Computed values

Calculations on the oxygen vacancy complexed with niobium replacing zirconium in monoclinic O2Zr (charge 0, spin 1/2, on the O site with 4 Zr at a mean 2.21 Å, about C1 symmetry, nucleus: Nb with 6 O at 2.04 to 2.26 Å, part of the defect and with the most spin) with hybrid DFT (HSE06) (remark: transition-metal guests' couplings missed their lab check; much of the isotropic part may be the PAW potential's error; the PAW potential put a test molecule's isotropic part far off; the orbital term is left out, and may be large) yield a ⁹³Nb isotropic hyperfine coupling constant of -170 MHz.